Computed values

* a 5-layer stack of MoS2 in AbA BcB CaC AbA BaB stacking, sites lettered from the bottom, anions in capitals: rev-vdW-DF2 (remark: not checked against measurements) E_VBM − E_vac (top side) -5.578 eV, conduction band edge Ec relative to the vacuum level on the upper side -4.667 eV
* HfZrO4 (Pc), Ga on Hf's site next to Si on Hf's site, polar orthorhombic phase, Hf and Zr in alternate (001) planes, charge -1: r2SCAN meta-GGA Bader charge of one O atom 2.8 Å from the defect center (lower value of the 2 types at that distance) -1.51 e, Bader charge of one O atom 2.8 Å from the defect center (higher value of the 2 types at that distance) -1.31 e, Bader charge of one Zr atom 3.0 Å from the defect center 2.67 e, Bader charge of one O atom 3.3 Å from the defect center -1.34 e, Bader charge of one O atom 3.5 Å from the defect center -1.30 e, Bader charge of one O atom 3.6 Å from the defect center -1.33 e
* a-Si3N4, reaction Si-N + HCl → Si-Cl + H-N of one molecule with one Si-N bond, at one 1.65 Å bond picked as typical, with the attacked Si bonded to 4 N, and the leaving N to 2 Si at an angle of 129° to the bond: r²SCAN+rVV10 (remark: this method missed its lab check on reaction energies; a learned potential made the glass; other bonds change too; the molecule splits at another bond first; the attacked bond doesn't fully break) Gibbs free energy of reaction at 25 °C with each gas at 1 bar 2.31 eV, Gibbs free energy of reaction at 400 °C with each gas at 1 bar 2.94 eV, Gibbs free energy of reaction at 900 °C with each gas at 1 bar 3.76 eV
* reaction 2 Ru(chd)(CO)3(g) + 3 SiH2I2(g) → Ru2Si3(s) + 2 chd(g) + 6 CO(g) + 3 H2(g) + 3 I2(g), chd: 1,3-cyclohexadiene: rev-vdW-DF2 (remark: this method missed its lab check, putting depositions too far uphill) reaction energy (electronic) 6.04 eV, free energy change of the reaction at 200 °C, 1 bar of each gas -0.03 eV, free energy change of the reaction at 300 °C, 1 bar of each gas -1.19 eV, free energy change of the reaction at 400 °C, 1 bar of each gas -2.33 eV